Computed values

BEEF-vdW gives trigonal CdCl2H2O2Zn (P3m1, #156) a hole mass (harmonic mean over directions) of 1.522 m_e.

r²SCAN predicts that trigonal AsCl6MgTl (P312, #149) has a hole mass (harmonic mean over directions) of 1.546 m_e.

r²SCAN predicts that tetragonal FeLaMnSn2 (I-4m2, #119) (remark: not the ground state) has a net moment of 1.33 μB/atom.

LDA gives rhombohedral CsF6I (R-3, #148) (+2% biaxial strain parallel to (10-10)) a volume of 16.8 Å³/atom.

PBEsol gives trigonal PtSe6SnTi (P3m1, #156) (+3.6% biaxial strain parallel to (0001)) a calculated band gap of 0.00 eV.

HSE06+BSE predicts that rhombohedral BiNaO6Sc2 (R3, #146) has a binding energy of the lowest direct exciton of 0.912 eV, an energy of the lowest bright exciton of 3.062 eV and a refractive index at 589 nm with excitons of 2.228.

As measured, unstrained CdS (sphalerite, F-43m) has a band gap of 2.42 eV (298 K). PBEsol+D3 gives zinc blende CdS (F-43m, #216) (+1% biaxial strain parallel to (110)) a calculated band gap of 0.89 eV.

LDA gives hexagonal AuPSr (P-6m2, #187) a density of states within about 0.2 eV of the Fermi level of 0.296 states/eV per atom and a mean Fermi velocity of 4.126 10⁵ m/s.